We ran DFT-r2SCAN on HfMn₂ (space group R3̄m) and found that its net spin moment is 0.72 Bohr magnetons per atom.
We ran r²SCAN+rVV10 on Cs3SmSb2 (space group Pccm) (remark: 4f moments left out) and found that its net spin moment is 0.00 Bohr magnetons per atom.
We ran DFT-r2SCAN on AlHf2O3 (space group P21/m) and found that its net spin moment is 0.00 Bohr magnetons per atom.
We ran DFT-r2SCAN on Ga₅TiO₄ (space group P1̄) and found that its net spin moment is 0.00 Bohr magnetons per atom.